| Compound | Symmetry | Case | Functional | Result |
|---|---|---|---|---|
| BePt<sub>2</sub>Ti | P6<sub>3</sub>/mmc, No. 194 | - | DFT (r2SCAN) | density 12.82 g/cm³; cohesive energy 5.79 eV/atom; states at Fermi level 0.50 per eV per atom |
| PdSe<sub>6</sub>I<sub>2</sub> | P-1, No. 2 | - | rev-vdW-DF2 | energy of formation -0.07 eV per atom |
| HgAgRbO<sub>2</sub> | C2/c, No. 15 | no spin | r2SCAN+rVV10 | shear modulus 10 GPa; Young's modulus 28 GPa |
| Sc<sub>5</sub>Lu<sub>7</sub>O<sub>18</sub> | P2<sub>1</sub>/c, No. 14 | - | hybrid DFT (HSE06) | net moment 0.00 μB per atom |
| tellurium disulfide | P-3m1, No. 164 | - | r2SCAN+rVV10 | net moment 0.00 μB per atom |
| C4 U1 W4 | I4/m | - | DFT (PBE) | net moment 0.12 μB per atom |
| C2 Ru1 U2 | I4/mmm | - | DFT (r2SCAN) | volume 14.9 Å³ per atom |
| CoKCsO<sub>3</sub> | P2<sub>1</sub>/m, No. 11 | - | hybrid DFT (HSE06) | theoretical band gap 3.09 eV |
| Rb2LiYF6 | Fm-3m | - | DFT (r2SCAN) | net moment 0.00 μB per atom |
| Ac3SbO3F3 | R3m | - | r2SCAN+rVV10 | energy of formation -3.72 eV per atom |
| Ca<sub>2</sub>SrF<sub>6</sub> | P-3m1, No. 164 | - | evGW0 from PBE | least direct gap by evGW0 11.84 eV |
| BiLiS<sub>2</sub> | R-3m, No. 166 | - | hybrid DFT (HSE06) | theoretical least direct gap 1.99 eV |